When MgV2F12 (P21) is calculated with r2SCAN+U+rVV10, the exfoliation energy is 13.2 meV/Å^2.
We ran vdW-DF3-opt2 on monoclinic W7Te2S12 (Cm, monoclinic) and found that its exfoliation energy is 21.8 meV/Å^2.
When LiVF6 (R3) is calculated with r2SCAN+U+rVV10, the exfoliation energy is 11.2 meV/Å^2.
We ran r2SCAN+D4 on rhombohedral Ga2Cr7Te16 (gallium chromium telluride) (R-3m, rhombohedral) and found that its exfoliation energy is 30.7 meV/Å^2 and its non-dispersion part of the exfoliation energy is 16.4 meV/Å^2.
We ran r2SCAN+rVV10 on monoclinic NbMoTe3I (C2/m, monoclinic) and found that its exfoliation energy is 20.0 meV/Å^2, its depth of the highest occupied state below the vacuum level in an isolated layer is 4.81 eV, its net magnetic moment per unit area of a freestanding monolayer is 0 μB per nm², its theoretical bandgap difference ΔEg (isolated layer minus bulk crystal) is 0.00 eV and its vacuum level difference across the freestanding monolayer is 0.00 eV.
When tetragonal Ni11Ge2Se4 (P4mm, tetragonal) is calculated with r2SCAN+rVV10, the exfoliation energy is 30.9 meV/Å^2.
We ran r2SCAN+rVV10 on triclinic Bi6Mo2O15 (bismuth molybdenum oxide) (P1, triclinic) and found that its exfoliation energy is 45.0 meV/Å^2 and its non-dispersion part of the exfoliation energy is 26.4 meV/Å^2.
When rhombohedral SiAs2Te4 (R-3m, rhombohedral) is calculated with r2SCAN+rVV10, the exfoliation energy is 22.1 meV/Å^2 and the non-dispersion part of the exfoliation energy is 5.6 meV/Å^2.
When rhombohedral Co20TaSe42 (cobalt tantalum selenide) (R-3, rhombohedral) is calculated with r2SCAN+rVV10, the exfoliation energy is 31.0 meV/Å^2 and the non-dispersion part of the exfoliation energy is 11.8 meV/Å^2.
When triclinic Al2Si4O10(O2) (P-1, triclinic) is calculated with r2SCAN+rVV10, the exfoliation energy is 15.7 meV/Å^2.
We ran r2SCAN+rVV10 on monoclinic CuCrP2S6 (P2_1/c, monoclinic) and found that its exfoliation energy is 18.4 meV/Å^2.
We ran r2SCAN+rVV10 on monoclinic BiAsO3 (P2_1/c, monoclinic) and found that its exfoliation energy is 35.5 meV/Å^2.
We ran r2SCAN+D4 on trigonal AlTe3 (aluminum telluride) (P-3m1, trigonal) and found that its exfoliation energy is 12.1 meV/Å^2.
When monoclinic LuGeSe3 (P2_1/c, monoclinic) is calculated with r2SCAN+D4, the exfoliation energy is 31.1 meV/Å^2 and the non-dispersion part of the exfoliation energy is 15.9 meV/Å^2.
When Ta3Se2 (I4/mmm) is calculated with r2SCAN+rVV10, the exfoliation energy is 29.8 meV/Å^2 and the non-dispersion part of the exfoliation energy is 6.6 meV/Å^2.
We ran r2SCAN+rVV10 on trigonal AlSi6C7H (P-3m1, trigonal) (orbitals: Al C H Si) and found that its exfoliation energy is 20.3 meV/Å^2, its Al s-orbital character of the VBM in the freestanding monolayer is 0.00 %, its monolayer VBM Al(p) fraction is 1 %, its C s-orbital character of the VBM in the freestanding monolayer is 0.00 %, its monolayer VBM C(p) fraction is 95 % and its H s-orbital character of the VBM in the freestanding monolayer is 0.00 %.
When monoclinic TaSe3 (tantalum selenide) (P2_1/m, monoclinic) is calculated with r2SCAN+rVV10, the exfoliation energy is 24.0 meV/Å^2.
We ran r2SCAN+U+rVV10 on Co8CrTi4Si16O51 (P1) and found that its exfoliation energy is 5.7 meV/Å^2.
We ran r2SCAN+D4 on Ge2As2Te5 (P-3m1) and found that its exfoliation energy is 16.9 meV/Å^2 and its non-dispersion part of the exfoliation energy is 4.9 meV/Å^2.
We ran r2SCAN+rVV10 on monoclinic KBa8Cu8P8 (potassium barium copper phosphide) (P2/m, monoclinic) and found that its exfoliation energy is 41.6 meV/Å^2 and its non-dispersion part of the exfoliation energy is 34.9 meV/Å^2.
We ran r2SCAN+rVV10 on trigonal GaAlS3 (gallium aluminum sulfide) (P31c, trigonal) and found that its exfoliation energy is 20.2 meV/Å^2 and its non-dispersion part of the exfoliation energy is 7.5 meV/Å^2.
We ran r2SCAN+U+rVV10 on CaCo2Te3O8Cl2 (P21/c) and found that its exfoliation energy is 20.4 meV/Å^2.
When orthorhombic GaAlSe3 (gallium aluminum selenide) (Cmc2_1, orthorhombic) is calculated with r2SCAN+rVV10, the exfoliation energy is 17.2 meV/Å^2.
When YSbO3 (R-3) is calculated with r2SCAN+rVV10, the exfoliation energy is 14.0 meV/Å^2.